Computed values

Within r²SCAN, cotunnite HfO2 (space group Pnma) (at 600 K) is found to have a median phonon mean free path for heat conduction of 3.7 nm, a thermal-conductivity-weighted median phonon group velocity of 2.6 km s⁻¹ and a τ_median of heat-conducting phonons of 1.7 ps. Within r²SCAN, Ho2HgO4 (space group C2/m, #12) is found to have a formation energy of -2.95 eV atom⁻¹.